Computed values

## ZnRuNi6 (P-6m2, hexagonal)
r²SCAN results
mean atomic volume: 11.3 A^3/atom

## Mo4BiBa5O8F21 (P1, triclinic)
r²SCAN results
calculated E_gap: 3.63 eV

## W2ScN4(310) slab (Pnnm, orthorhombic)
r²SCAN results
specific surface energy: 1.80 J m-2

## half-Heusler IrNbGe
HSE06 results
calculated Eg^dir: 1.96 eV
calculated Eg^SOC: 1.27 eV

## Al2ScGe (I4/mmm, tetragonal)
r²SCAN results
modulus of rigidity: 71 GPa
Young's modulus: 169 GPa

## body-centered cubic V(310) slab
r²SCAN results
specific surface energy: 2.67 J m-2
expt.: V (bcc, Im-3m): mean surface energy = 2.5 J/m²

## TlHg5K9Te5 (P1, triclinic)
r²SCAN+rVV10 results
bulk modulus K: 17 GPa

## MgSi2B12 (Imma)
r²SCAN results
modulus of rigidity: 124 GPa
Young's modulus: 300 GPa

## TiZr2HfC2N2 (Cmmm, orthorhombic)
PBEsol results
mass density: 8.32 g/cm^3
E_compound − E_competing phases: 37 meV/atom
DOS at EF: 0.26 per eV per atom

## MgAgGe22O46 (P2/m, monoclinic)
r²SCANh results
mean atomic volume: 9.6 A^3/atom

## BiSr2LiSe (P6_3/mmc, hexagonal)
r²SCAN results
modulus of rigidity: 28 GPa
Young's modulus: 66 GPa

## α-Fe2O3 (R-3c, rhombohedral)
HSE06 results
formation enthalpy: -1.76 eV atom⁻¹
expt.: formation enthalpy = -824.2 kJ/mol (α, 298 K)

## Zn2Ni (Cmcm, orthorhombic)
r²SCAN results
mean atomic volume: 12.2 A^3/atom

## BeGdGe(20-23) slab (P6_3/mmc, hexagonal)
r²SCAN results
specific surface energy: 1.49 J m-2

## Sr4Te3Cl2 (P-3m1)
vdW-DF-cx results
mean atomic volume: 34.9 A^3/atom

## Ag2Hg2SiSe3S2 (P1)
LDA results
mean atomic volume: 23.4 A^3/atom

## BiCu2SbSe2S2 (Pmn21), (100) surface
r²SCAN+D4 results
specific surface energy: 0.39 J m-2

## ZnSiN2 (I-42d, tetragonal)
r²SCAN results
mean atomic volume: 10.2 A^3/atom

## Ba31O31HBr (I4mm, tetragonal)
PBE0 results
calculated E_gap: 4.16 eV

## BiLaO2Te(001) slab (I4mm, tetragonal)
r²SCAN+rVV10 results
remark: may be polar
specific surface energy: 0.93 J m-2

## Ir (C2/m, monoclinic)
r²SCAN, with faces that a learned potential relaxed and DFT didn't results
5 nm particle formation energy from slabs optimized with a machine learning potential rather than DFT: 0.393 eV atom⁻¹

## Hf2N2Se (P-3m1)
HSE06 results
calculated E_gap: 1.44 eV

## TiTaFeCoAs2 (Pmn21), (031) surface, no spin
r²SCAN results
remark: may be polar
specific surface energy: 2.27 J m-2

## Cu2ZnSnS4 (I-42m)
r²SCAN+rVV10 results
modulus of rigidity: 31 GPa
Young's modulus: 83 GPa

## Al9Ir2Ba (P6/mmm, hexagonal)
r²SCAN results
net transport spin polarization along the majority-spin direction: 0.00 %
minimum directional plasma frequency: 2.76 eV
ħω_p (largest principal component): 4.11 eV
electron mean free path–resistivity product λρ_0: 37.8 10⁻¹⁶ Ω m²
ρ × λ (best axis): 26.3 10⁻¹⁶ Ω m²
resistivity–mean free path product along the least favorable axis: 48.4 10⁻¹⁶ Ω m²

## TaAlCaSrO6 (Pc, monoclinic)
r²SCAN results
calculated E_gap: 4.50 eV

## VNi23Mg12O36 (Cm, monoclinic)
r²SCAN+U results
mass density: 5.68 g/cm^3
E_compound − E_competing phases: 19 meV/atom

## InAu2La2(211) slab (P4/mbm, tetragonal)
r²SCAN+rVV10 results
electron work function: 3.20 eV

## Hf3N4 (Pnma, orthorhombic)
TASK results
calculated TASK band gap indirectness (E_dir − Eg): 0.00 eV

## SnCo2Th (Fm-3m, cubic)
r²SCAN results
mean atomic volume: 18.5 A^3/atom

## Cd4Be3Si3O12Se (P-43n)
r²SCAN results
mass density: 4.47 g/cm^3
cohesion energy: 5.28 eV atom⁻¹

## CoZrSi (Pnma, orthorhombic)
r²SCAN results
mean atomic volume: 14.8 A^3/atom